Simulation summary

| Compound | System | Theory | Remark | ¹⁷O quadrupole coupling C_Q (eQV_zz/h) [MHz] |
|---|---|---|---|---|
| amorphous InGaZnO4 | O atom (bonded to 1 In, 1 Ga and 2 Zn at 1.86 to 2.26 Å), defect-free, quenched sample 3 | r²SCAN with semicore states | such values missed their lab check; a learned potential made the glass | -2.72 |